DFT results

P21/c-phase ZrO₂ doped with scandium (6.25% of cations), with oxygen vacancies on 1.56% of oxygen sites for charge compensation and on another 1.56% without compensation (zero pressure, one Zr₃₀Sc₂O₆₂ SQS) was studied in hybrid DFT (HSE06) (remark: not checked against measurements), where its calculated band gap (counting any defect levels) equals 2.29 eV.
Within DFT (PBEsol), HfO₂ (polar orthorhombic Pca2₁) doped with Ba on 3.12% of the cation sublattice and charge-balanced by vacancies on 1.56% of O sites (film orientation (001), -2% biaxial strain, Hf₃₁BaO₆₃ simulation cell, one quasi-random structure) (remark: not checked against measurements) is found to have a calculated band gap (counting any defect levels) of 4.00 eV.
charge-compensated V-doped monoclinic HfO₂ (P21/c) with V on 12.5% of the metal sites and metal vacancies on 3.12% of the metal sites (zero pressure, one Hf₂₇V₄O₆₄ SQS) was studied in hybrid DFT (HSE06) (remark: not checked against measurements), where its calculated band gap (counting any defect levels) equals 3.74 eV.
Ca-Zr codoped zincblende AlN with 8.33% and 8.33% of the cations replaced, respectively (zero pressure, one Al₄₀Ca₄Zr₄N₄₈ SQS) was studied in DFT (PBEsol) (remark: the same calculation in HSE06 missed its lab check), where its calculated band gap (counting any defect levels) equals 1.90 eV.
Within HSE06 on r2SCAN+rVV10 geometries, PbZrO₃ in the ilmenite (FeTiO3-type) structure (fully optimized at 0 GPa, R-3 space group) (remark: not checked against measurements; the ilmenite-type cell's phonons weren't tested) is found to have a calculated band gap of 3.96 eV.
Within DFT (r2SCAN), zinc blende AlN with Zn on 4.17% of the cation sites and Zr on 4.17% of the cation sites (stress-free, one quasi-random Al44Zn2Zr2N48 cell) (remark: the same calculation in HSE06 missed its lab check) is found to have a calculated band gap (counting any defect levels) of 2.52 eV.
layered hexagonal AlN doped with 33.3 cat% Lu, held flat (in-plane cell vectors of the wurtzite phase's (0001) plane scaled by +3% biaxial strain, one special quasi-random Al₃₂Lu₁₆N₄₈ cell) was studied in r2SCAN+rVV10 (remark: the same calculation in HSE06 missed its lab check), where its calculated band gap (counting any defect levels) equals 1.79 eV.
Within HSE06 on r2SCAN+rVV10 geometries, antipolar orthorhombic (Pbca) HfO2 with Cd on 9.38% of the cation sites and compensating vacancies on 4.69% of the O sites (stress-free, one quasi-random Hf29Cd3O61 cell) (remark: not checked against measurements) is found to have a calculated band gap (counting any defect levels) of 4.70 eV.
layered hexagonal GaN doped with 33.3 cat% In, held flat (in-plane cell vectors of the wurtzite phase's (0001) plane scaled by +2% biaxial strain, one special quasi-random Ga₃₂In₁₆N₄₈ cell) was studied in DFT (LDA) (remark: the same calculation in HSE06 missed its lab check), where its calculated band gap (counting any defect levels) equals 1.20 eV.
Within HSE06 on r2SCAN+rVV10 geometries, wurtzite AlN alloyed with Zn and Zr at 16.7% and 16.7% of the cation sites, respectively (film orientation (0001), -2% biaxial strain, Al₃₂Zn₈Zr₈N₄₈ simulation cell, one quasi-random structure) (remark: this method missed its lab check) is found to have a calculated band gap (counting any defect levels) of 2.88 eV.
La-substituted wurtzite ZnO (cation-site fraction 4.17%) with compensating cation vacancies (cation-site fraction 2.08%) (zero pressure, one Zn₄₅La₂O₄₈ SQS) was studied in DFT (PBEsol) (remark: the same calculation in HSE06 missed its lab check), where its calculated band gap (counting any defect levels) equals 0.93 eV.
Within HSE06 on r2SCAN+rVV10 geometries, anatase TiO2 with 1 Zn for Ti and 1 W for Ti in 8 formula units (lowest arrangement found, stress-free, space group P-42m) (remark: not checked against measurements) is found to have a calculated band gap of 3.70 eV.
Within DFT (LDA), the P21/c monoclinic phase of ZrO₂ with Gd dopants at 6.25% of cation sites and charge-neutralizing O vacancies at 1.56% of sites (in-plane lattice fixed to the polar phase's (001) plane at +3% biaxial strain, most stable orientation of this phase, one Zr₃₀Gd₂O₆₃ special quasirandom structure) (remark: not checked against measurements; 4f levels left out) is found to have a calculated band gap (counting any defect levels) of 3.61 eV.
ZrO₂ (polar orthorhombic Pca2₁) doped with Mg on 3.12% of the cation sublattice and charge-balanced by vacancies on 1.56% of O sites (Zr₃₁MgO₆₃ SQS (one configuration), (111) film strained biaxially by +2%, collective polarization reversal, o-t-o path) was studied in HSE06 on r2SCAN+rVV10 geometries, where its calculated band gap (at the transition state) equals 5.48 eV.
La-substituted Al₀.₇₅Sc₀.₂₅N in the zinc blende structure, with a La cation site fraction of 2.08% (zero pressure, one Al₃₅Sc₁₂LaN₄₈ SQS) was studied in HSE06 on r2SCAN+rVV10 geometries (remark: this method missed its lab check), where its calculated band gap (counting any defect levels) equals 3.66 eV.
Within HSE06 on r2SCAN+rVV10 geometries, SrTiO₃ (perovskite, 8 f.u. cell, 5 Ba in place of Sr) (Cm (No. 8), one SQS, σ_ij = 0) (remark: not checked against measurements) is found to have a calculated band gap of 3.69 eV.